Calculated properties

[r²SCAN] BaV3S6I2 (space group P321): theoretical band gap = 0.4 eV
[HSE06] Cs5AuAs2 (space group R-3m): theoretical least direct gap = 1.78 eV
[PBE] AlZrF7 (space group Imma): density = 2.89 g/cm³, energy above competing phases = 54 meV/atom, cohesive energy = 5.54 eV/atom
[HSEsol] LiBaBr3 (space group Cmcm): energy of formation = -2.1 eV per atom